Computed values

[HSE06] wurtz-kesterite Cu₂ZnSiS₄, (100) biaxial strain, ε = +1.2%: calculated band gap = 2.98 eV; vs experimental value: unstrained Cu2ZnSiS4 (α, orthorhombic): band gap 3.04 eV
[PBEsol] Li₂ZnBrCl₃ (space group Cm): calculated band gap = 4.09 eV
[rSCAN] VNi₆Bi (space group P4/mmm), (001) biaxial strain, ε = -1% (remark: doubtful: the average over energy may be far from the value at the Fermi level itself, and can even change the other way): density of states within about 0.2 eV of the Fermi level = 0.737 states/eV per atom
[r2SCAN] MgCdZn2Se4 (space group P3m1): volume = 25.1 Å³ per atom